DFT results

Crystal; Symmetry; Method; Remark; Result; experiment
Rh2Ga9; Pc; DFT-r2SCAN; metallic, and in good metals electrons carry most of the heat; "κe at 300 K (Wiedemann–Franz, PBEsol) 11 W m⁻¹ K⁻¹; K/μ 1.90; longitudinal wave speed cL 4.70 km/s; speed of sound (transverse waves) 2.61 km/s; vm 2.91 km/s; θ_Debye 342 K; minimum lattice contribution to the thermal conductivity 0.86 W m⁻¹ K⁻¹"; Debye temperature = 324 K (Rh2Ga9 type)
La3AcRu; C2/m; DFT-r2SCAN; -; "CIELAB lightness L* 81; CIELAB a* (+ red, − green) -2; CIE b* 6; colour coordinate C* (CIELAB) 6"; -
YZn11; I41/amd; DFT-r2SCAN; -; interband ε2 averaged over 800–2500 nm 47; -
C11H9N5S; P-1; r2SCAN + spin-orbit coupling; -; "valence-band spin splitting 0.00 meV; k-linear spin-splitting coefficient of the valence band 0.00 eV Å; CB spin splitting 0.00 meV; conduction-band spin-splitting coefficient α 0.00 eV Å"; -